First-principles data

- amorphous 80SnO₂·14.7SiO₂·5.3In₂O₃: r2SCAN (remark: a learned potential made the glass) low-frequency dielectric constant 12.5
- amorphous Si₀.₇₇Al₀.₁₈Y₀.₀₅O₀.₈₂₈N₀.₇₀₅: r2SCAN (remark: a learned potential made the glass) low-frequency dielectric constant 7.47
- amorphous (ZrO₂)₀.₆₉(TiO₂)₀.₃₁: r2SCAN (remark: a learned potential made the glass) low-frequency dielectric constant 24.0
- amorphous 75SiO₂·13.1B₂O₃·11.9Al₂O₃: r2SCAN (remark: a learned potential made the glass) low-frequency dielectric constant 4.36
- amorphous Ge₁₅Si₁₉Se₅₄S₁₂: r2SCAN (remark: a learned potential made the glass) low-frequency dielectric constant 6.80
- amorphous 75SiO₂·25B₂O₃: r2SCAN (remark: a learned potential made the glass) low-frequency dielectric constant 3.63
- amorphous 41.8Al₂O₃·58.2SiO₂: r2SCAN (remark: a learned potential made the glass) low-frequency dielectric constant 6.33
- amorphous 69.9SiO₂·22.7Y₂O₃·7.4GeO₂: r2SCAN (remark: a learned potential made the glass) low-frequency dielectric constant 9.77
- amorphous 87.6SiO₂·6.7P₂O₅·5.6Al₂O₃: r2SCAN (remark: a learned potential made the glass) low-frequency dielectric constant 3.96
- amorphous 53.8Ta₂O₅·46.2ZrO₂: r2SCAN (remark: a learned potential made the glass) low-frequency dielectric constant 20.3
- amorphous 58.9ZrO₂·30HfO₂·11.1Y₂O₃: r2SCAN (remark: a learned potential made the glass) low-frequency dielectric constant 22.8
- amorphous 30.8Al₂O₃·46.2SnO₂·15.4In₂O₃·7.7Ga₂O₃: r2SCAN (remark: a learned potential made the glass) low-frequency dielectric constant 13.0